We ran DFT-r2SCAN on SnSi3 in P3m1 (-0.75% biaxial strain in the (0001) plane) and found that its a-axis lattice constant is 3.995 angstrom, its cell length c is 6.703 angstrom, its calculated density is 3.637 g/cm³, its mean nearest-neighbour distance is 2.414 angstrom, its min. Sn–1NN distance is 2.518 angstrom and its longest center-to-vertex distance in the Sn coordination polyhedron is 2.603 angstrom.
When Sb2S2Se in R-3m (-0.75% biaxial strain in the (0001) plane) is calculated with rVV10, the frequency of the lowest Γ-point optical mode (negative values denote imaginary frequencies) is 52.03 cm^-1.